{"formula": "α-cristobalite SiO₂(101) with a single-silanol density of 4.9 nm⁻²", "case": "reaction O-H* + SiHCl3 → O-SiCl3* + H2 (first ligand exchange), simulation cell of area 1.63 nm²", "xc": "HSE06-D3(BJ)//r2SCAN+rVV10 with a ωB97M-V cluster correction", "remark": "r2SCAN+rVV10 missed its lab check on barriers", "activation barrier (from the adsorbed state) [eV]": 1.60, "transition-state energy (relative to the separated reactants) [eV]": 1.09, "reverse barrier (from the adsorbed products) [eV]": 2.48, "overall barrier (largest rise from any state to a later one, desorption included) [eV]": 1.60}
{"formula": "Si(111), with one H on each top Si atom", "case": "etch step (*Si)Si(OH)3 + H2O(g) + NH3(g) → *SiH + NH3(g) + Si(OH)4(g) (H2O breaking the last Si-Si back bond, with NH3 as the proton's relay; once the site has reacted with 2 H2O), 1.15 nm² cell", "xc": "rev-vdW-DF2//r2SCAN+rVV10", "remark": "r2SCAN+rVV10 missed its lab check on barriers; a higher saddle may lie on the way", "activation barrier (from the adsorbed state) [eV]": 0.87, "transition-state energy (relative to the separated reactants) [eV]": -0.18}
{"formula": "otherwise H-covered Si(001)-2×1", "case": "reaction SiHCl3(g) → SiCl3* + H* (dissociative adsorption; SiCl3 goes to the Si atom and H to the Ge atom) at the two atoms of one dimer (bare Si and bare Ge), 2.36 nm² cell", "xc": "ωB97M-V//r2SCAN+rVV10", "remark": "r2SCAN+rVV10 missed its lab check on barriers", "activation barrier (from the adsorbed state) [eV]": 0.79, "transition-state energy (relative to the separated reactants) [eV]": 0.26, "reverse barrier [eV]": 2.61, "overall barrier (largest rise from any state to a later one) [eV]": 0.79}
{"formula": "amorphous Si3N4 with 4.3 NH2 and 4.3 NH per nm²", "case": "reaction N-H* + Hf(OiPr)4 → N-Hf(OiPr)3* + iPrOH (Hf(OiPr)4 = tetraisopropoxohafnium), 2.33 nm² cell", "xc": "optB88-vdW//r2SCAN+rVV10", "remark": "r2SCAN+rVV10 missed its lab check on barriers; its edge-sharing tetrahedra may be unusually reactive; one patch of a glass that a learned potential made; the slab has a lower form", "activation barrier (from the adsorbed state) [eV]": 0.91, "transition-state energy (relative to the separated reactants) [eV]": -1.27}
{"formula": "amorphous HfO₂ with 6.7 OH/nm²", "case": "reaction O-[C5H13O2Si]* + Hf(NEtMe)4 → O-Hf(NEtMe)3* + [C5H13O2Si]NEtMe* (Hf(NEtMe)4 = tetrakis(ethylmethylamido)hafnium) at a full inhibitor layer of trimethoxy(propyl)silane (bound by Si(nPr)(OMe)3 + H* → SiC5H13O2* + CH4O; 2.5 per nm²), less one molecule per cell,, supercell area of 1.19 nm²", "xc": "rev-vdW-DF2//r2SCAN+rVV10", "remark": "not checked against measurements; an unconfirmed saddle; crowded by its periodic images; one patch of a glass that a learned potential made", "activation barrier (from the adsorbed state) [eV]": 1.93}
{"formula": "TiN(100) (clean surface)", "case": "reaction [C2H6N]* + MoCp2H2 → H* + [C2H6N]MoH(C5H5)2 (MoCp2H2 = bis(cyclopentadienyl)dihydridomolybdenum) at a full inhibitor layer of bis(dimethylamino)dimethylsilane (bound by SiMe2(NMe2)2 → SiC4H12N* + C2H6N*; 1.1 per nm²), supercell area of 1.78 nm²", "xc": "r2SCAN+rVV10", "remark": "not checked against measurements; from a constrained structure, not a true saddle; its electronic state is in doubt; the true top may be higher", "activation barrier (from the adsorbed state) [eV]": 2.85}
{"formula": "amorphous TiO2 with 4.1 OH per nm²", "case": "reaction HfCpCl3 → Hf(C5H5)Cl2* + Cl* (HfCpCl3 = trichloro(cyclopentadienyl)hafnium), 1.46 nm² cell", "xc": "ωB97M-V//r2SCAN+rVV10", "remark": "r2SCAN+rVV10 missed its lab check on barriers; one patch of a glass that a learned potential made; the saddle may be that of another motion", "activation barrier (from the adsorbed state) [eV]": 0.43, "transition-state energy (relative to the separated reactants) [eV]": -1.51}
{"formula": "hydroxylated wurtzite ZnO(0001), with 5.6 bridging OH per nm²", "case": "reaction O-H* + SnMe4 → O-SnMe3* + CH4 (first ligand exchange), 1.08 nm² cell", "xc": "ωB97M-V//r2SCAN+rVV10", "remark": "r2SCAN+rVV10 missed its lab check on barriers; the polar slab has an unscreened field", "activation barrier (from the adsorbed state) [eV]": 0.76, "transition-state energy (relative to the separated reactants) [eV]": 0.13, "reverse barrier (from the adsorbed products) [eV]": 1.31, "overall barrier (largest rise from any state to a later one, desorption included) [eV]": 0.76}